Simulation summary

Formula & Space group & Theory & Other spins edge below the valence band top [eV] & Other spins edge above the conduction band bottom [eV] \\
\hline
trigonal RbNaUBr6 & P-31c, No. 163 & r2SCAN+U & 0.87 & 1.00 \\
triclinic C14H32Gd2O28 & P-1, No. 2 & r2SCAN+rVV10 & 0.01 & 0.04 \\
AmSiF7 & P21 & r2SCAN & 3.24 & 2.61 \\
Gd6NpO12 & R-3 & r2SCAN+U & 0.00 & 0.12 \\
monoclinic La6PdCl11 & C2/m, No. 12 & r2SCAN+rVV10 & 0.48 & 0.14 \\
orthorhombic V3O7 & Pmmn, No. 59 & r2SCAN+U+rVV10 & 1.67 & 0.02 \\
monoclinic BaEuI2Br2 & P2/c, No. 13 & r2SCAN+rVV10 & 2.17 & 0.10 \\
triclinic La5Gd3O12 & P1, No. 1 & r2SCAN & 0.06 & 0.03 \\
monoclinic Na2La2PaSe6 & C2/m, No. 12 & r2SCAN+rVV10 & 1.72 & 0.09 \\
orthorhombic CsCuNpS3 & Cmcm, No. 63 & r2SCAN+rVV10 & 0.25 & 0.65 \\
monoclinic Rb3K3CrBr8 & C2/m, No. 12 & r2SCAN+U+rVV10 & 1.69 & 1.54 \\
tetragonal Li2PuCl6 & P4_2/mnm, No. 136 & r2SCAN+U & 0.04 & 1.05 \\